Simulation summary

Crystal; Symmetry; Case; Method; Remark; Result
4-atom Ta cluster on the Rh(111) surface; -; without surface reaction; r²SCAN+rVV10; "this method missed its lab check; the slab's magnetism may be an artefact"; E_upright/heaped − E_flat 1.61 eV
amorphous In-Zn oxide (In:Zn = 1:2); -; "O atom (bonded to 2 In and 2 Zn; 3.66 Å from the defect) at an O vacancy (charge +2; the missing O was bonded to 2 In and 2 Zn; nearest metals Zn at 1.9 Å, In at 1.9 Å, Zn at 2.0 Å, In at 2.5 Å and Zn at 3.0 Å)"; LAK on r²SCAN geometries; "such values missed their lab check; a learned potential made the glass"; nuclear quadrupole coupling constant C_Q of ¹⁷O 1.25 MHz
surface-fluorinated monoclinic HfO2(-111) (F coverage: 18.3 atoms/nm²); -; ligand transfer F* + HBr → Br* + HF, which hands Br to a top Hf atom (originally bonded to 5 F and 3 O), simulation cell with a 1.31 nm² cross-section parallel to the surface; RPBE//r²SCAN+rVV10; "not checked against measurements; the starting site has a lower form; the surface is metastable, as it has a lower form"; "binding energy of the reactant on the surface before reaction (negative if bound) 0.28 eV; ΔE_rxn (separated reactants → separated products, lowest-energy surface configuration found) 0.65 eV"
bilayer of α-In2Se3-type In2Te3 (fourfold side down) in AbBcA CbBaC stacking; -; stacking listed bottom to top, anions in uppercase; r²SCAN+rVV10; "rough, as the gap is nearly or fully closed; a layer's own planes slip at some shifts, so it may keep its form only by symmetry"; "interlayer distance between facing atomic planes 3.303 Å; interlayer shear mode frequency in the rigid-layer approximation 10.9 cm-1; interlayer breathing mode of rigid layers 17.7 cm-1"
a 6-atom Zn cluster on Si(111), with one CH3 on each top Si atom; -; lowest form found, unreacted with the surface; r²SCAN+rVV10; "this method missed its lab check; may include a change of the surface itself; a larger cell may hold a lower, longer shape"; "−E_form per atom of the adsorbed cluster, relative to isolated adatoms (positive = stable) 0.35 eV; detachment energy of one atom to an isolated adatom 0.45 eV; formation energy per atom relative to the bulk metal 1.23 eV; E_bind per atom, free-atom reference (positive = stable) 0.46 eV; fragmentation energy, N → 4 + 2 atoms, both fragments adsorbed 0.67 eV; fragmentation energy, N → 3 + 3 atoms, both fragments adsorbed 1.00 eV"
H2O adsorbed on Mo(321) with a precoverage of 9.0 CO nm⁻²; -; 1.11 nm² of surface per periodic cell; rev-vdW-DF2; "the layer rearranges into a higher form than its reference, and a lower one may exist; the layer has a lower arrangement that the search missed; the search may have missed a lower arrangement of the layer"; "smallest bond length between O of the adsorbate and Mo of the surface 2.19 Å; intra-adsorbate O–H bond length 0.99 Å"
interstitial O near the interface of amorphous HfO2 on amorphous Al2O3; -; 1.5 Å into the amorphous Al2O3 from interface 1, bonded to 2 O at charge +2, bonded to 2 Al + 1 Hf at charge -2; HISS; "one site in one model; the same calculation in HSE06 missed its lab check"; effective U for charge state +1 -0.01 eV
H2 on fluorinated r-SnO2(110) with terminal and bridging F densities of 4.7 and 4.7 nm⁻²; -; molecularly adsorbed at 0.78 per nm²; rev-vdW-DF2//r²SCAN+rVV10; "not checked against measurements; depends on the slab's thickness"; adsorbate binding energy Eb (more negative = stronger binding) -0.07 eV
clean monoclinic ZrO2(-111); -; ordered monolayer of the thiol C6H5F9S (R-SH → RS* + H*, R = 1H,1H,2H,2H-perfluorohexyl, H* on a surface anion), 2.25 × 10¹⁴ molecules/cm², 1 per cell; r²SCAN+rVV10 on rev-vdW-DF2 geometries; "this kind of calculation missed its lab check; such changes were mostly too negative"; coating-induced work function change Δφ from the vacuum level shift under flat-band conditions -0.35 eV
gas-phase formation of GeH3SiHCl2 and H2 from GeH4 and SiH2Cl2 by silylation; -; -; ωB97M-V//ωB97X-D3(BJ); not checked against measurements; enthalpic barrier at 298 K from infinitely separated reactants along the singlet reaction path 265.7 kJ mol⁻¹
niobium subnitride (Nb2N); P-31m; beryllium interstitial; r2SCAN; not checked against measurements; dissolution energy of Be, referenced to bulk Be 1.98 eV
amorphous GaZnO_x (Ga/Zn = 2/1); -; "Zn atom (bonded to 4 O; 3.26 Å from the defect) at an O vacancy (charge +2; the missing O was bonded to 3 Ga; nearest metals Ga at 2.7 Å, Ga at 2.7 Å, Ga at 3.3 Å, Zn at 3.3 Å and Ga at 3.3 Å)"; r2SCAN; "not checked against measurements; a learned potential made the glass; without the cell's charged background, about 0.2 eV higher per unit of positive charge; with the core hole its sign may differ"; "Zn 1s binding energy shift in the initial-state approximation, relative to the Zn mean in the pristine film 0.38 eV; Zn 1s binding energy shift in the initial-state approximation, relative to the same atom without the defect -0.21 eV"